Simulation summary

When the reaction AlCpCl2* → AlCpCl* + Cl* on Al-terminated θ-CuAl2(001) is calculated with rev-vdW-DF2 (remark: this method missed its lab check; the saddle has no imaginary mode on a rigid slab), the intrinsic activation energy of the surface step, from the adsorbed reactant is 0.40 eV and the energy of the activated complex relative to the reactant in the gas phase is -1.35 eV.

We ran HSE06 on r²SCAN+rVV10 geometries on polar orthorhombic (Pca21) HfO2 with Sr on 3.12% of the cation sites and compensating vacancies on 1.56% of the O sites (clamped to the polar phase's (001) plane at -2% biaxial strain, in its own lowest orientation, one quasi-random Hf31SrO63 cell) (remark: not checked against measurements) and found that its computed band gap (counting any defect levels) is 5.35 eV.

When wz-AlN with a cation-site Gd concentration of 33.3% (stress-free, one quasi-random Al32Gd16N48 cell) is calculated with DFT-r2SCAN (remark: the same calculation in r2SCAN+rVV10 missed its lab check), the optical dielectric constant normal to the c-axis is 5.40 and the high-frequency dielectric constant parallel to the c axis is 5.44.

When a Ga atom (bonded to 4 O; to 5 O without the defect; 3.67 Å from the defect) at interstitial H (charge +1; as a hydroxyl; nearest metals Ga at 2.4 Å, Ga at 2.5 Å, Zn at 2.8 Å, Zn at 2.9 Å and Zn at 3.3 Å) in amorphous Ga-Zn oxide (Ga:Zn = 2:1) is calculated with LAK on r²SCAN geometries (remark: such values missed their lab check; a learned potential made the glass; includes a lasting rearrangement of the glass), the C_Q (e²qQ/h) of ⁷¹Ga is 14.5 MHz.